| Formula | System | Method | Remark | Gibbs free energy of the intermediate (adduct) relative to the separated reactants at 25 °C [kJ/mol] |
|---|---|---|---|---|
| aqueous Si(OH)3-OPO(OH)2 + HF reaction (Si–O cleavage, cluster model of phosphosilicate glass) | with 3 extra explicit water molecules and 1 M etchant, via an associative route | ωB97M-V/C-PCM//B3LYP-D4 | this method missed its lab check | -25.2 |